Formula & Symmetry & Theory & Result \\
\hline
BaCdBiF & P4/nmm & PET-MAD-S 1.6 (machine-learned potential) & compression modulus 36 GPa \\
C$_{28}$H$_{14}$O$_{6}$ & P2$_{1}$/c & PBEsol+D3 & m$_{h}$* (harmonic average over directions) 2.773 m_e \\